Compound	Symmetry	System	Method	Surface energy γ [J m⁻²]	experiment
NaCl-type yttrium monosulfide	-	(001)-oriented surface, film 11.1 angstroms in thickness	PBE	0.6	-
magnesium oxide	Fm-3m	(110)-oriented surface, film 10.5 angstroms in thickness	PBE	2.1	MgO (Fm-3m): mean surface energy 1 J/m² (298 K)
Sr2AgO4	I4/mmm	(001)-oriented surface, film 6.2 angstroms in thickness	SevenNet-l3i5 (machine-learned potential)	0.6	-
cobalt monoboride	Pnma	(010)-oriented surface, film 9.1 angstroms in thickness	MACE-MPA-0 (machine-learned potential)	2.6	-